DFT results

We ran rev-vdW-DF2 on NCCN on Mo(110) and found that its minimum bond length from adsorbed-species nitrogen to surface molybdenum is 2.10 Å, its minimum bond length from adsorbed-species carbon to surface molybdenum is 2.21 Å, its nitrogen–carbon bond length in the adsorbate is 1.35 Å and its adsorbate C–C bond length is 1.46 Å.